Simulation summary

According to PBE0-D3(BJ), gaseous SnH3(NiPr2) has a shortest Sn-H distance, centre to ligand of 1.706 Å, a d_max(Sn-H), center to ligand of 1.718 Å, a Sn-L bond length (L bound through N) of 2.036 Å, an IAO partial charge of the central Sn atom of 0.78 e and a Bader charge of the central Sn atom of 1.60 e.